First-principles data

- cubic Pt7Co (space group Fm-3m): mBEEF (remark: doubtful) net magnetization 0.51 Bohr magnetons per atom
- cubic Ba2LuRuO6 (space group Fm-3m), started as Fm-3m: HSE06 net magnetization 0.30 Bohr magnetons per atom
- cubic Pt2MnGa (space group Fm-3m), on the lattice of Ni2MnGa: TPSS net magnetization 0.94 Bohr magnetons per atom
- monoclinic V3HfSSe7 (space group Cm): HISS net magnetization 0.31 Bohr magnetons per atom